HfZrSeSTe<sub>2</sub> in No. 6, 1/1 superlattice
functional: DFT (PBEsol)
DOS near E<sub>F</sub> (about ±0.4 eV): 0.241 states/eV per atom

SnS<sub>2</sub>, 2D sheet, parallel-stacked bilayer with S directly above non-interfacial S
functional: HSE06+D3(BJ)
electron affinity: 4.95 eV

PdPtGeSi in Pmc21, 1 + 1 superlattice
functional: r2SCAN meta-GGA
DOS near E<sub>F</sub> (about ±0.4 eV): 0.241 states/eV per atom

CaPbSn<sub>2</sub>F<sub>4</sub>I<sub>4</sub> in No. 99, 1/1 superlattice
functional: SCAN
remark: doubtful: it includes the strain energy of another functional's geometry
enthalpy of formation: -1.91 eV/atom

NaBiTeSe in No. 156, 1/1 superlattice
functional: DFT (PBE)
electron effective mass: 0.51 m_e

PdPtAu<sub>2</sub> in No. 187, 4/4 superlattice
functional: EAM (force field)
V/N: 16.0 A^3/atom

WTe<sub>2</sub>, 2D sheet, untwisted bilayer, Te facing a hollow of the other layer
functional: DFT (PBEsol)
theoretical band-gap energy: 1.05 eV

AlInB<sub>2</sub>Sb<sub>4</sub> in No. 115, 1/1 superlattice
functional: PBE+D3(BJ)
compression modulus: 67 GPa